cubic cerium(IV) oxide, +2% [110] uniaxial strain, lateral dimensions fixed
functional: PBE+D3(BJ)
computed band gap: 1.80 eV
expt.: unstrained CeO2 (Fm-3m): band gap 3.19 eV

SnPtS$_{4}$ (P2/m, No. 10)
functional: hybrid DFT (HSE06)
computed band gap: 1.34 eV